Computed values

aluminum interstitial in amorphous TiB2, relaxed from the largest voids, site-averaged / RPBE on r²SCAN geometries (remark: not checked against measurements; a learned potential made the glass; the glass settled further at some sites; an estimate, as the glass settled further at some sites) / E_sol (ref. bulk Al): 0.14 eV
amorphous MgAl2O4 network, one H2O molecule, most stable location in one simulation box, center-to-nearest-atom distance in undisturbed glass: 2.03 Å, shortest contact: H···O 1.47 Å / rev-vdW-DF2 on r²SCAN+rVV10 geometries (remark: not checked against measurements; a learned potential made the glass; bonds of the glass change; for the intact gas, which may also react with the glass) / gas insertion energy E_ins (w.r.t. the free gas, negative for binding): -0.32 eV